First-principles data

Calculations on Rb₂Ba₂BiI₃ [R3̄m, no. 166] with r2SCAN+rVV10 yield an average volume per atom of 47.3 Å^3/atom.

Calculations on Sc₄Ta₃N₅ [P3̄m1, no. 164] with r2SCAN, from the Fermi surface yield a ⟨ħω_p⟩ of 2.74 eV.

Calculations on Y₂ZnGe [Pmc2₁, no. 26] with r2SCAN yield a magnetization M of 0.22 Bohr magnetons per atom.

With HSE06, we obtain for Mg(NO3)2 [Pa-3] a calculated band gap of 5.97 eV.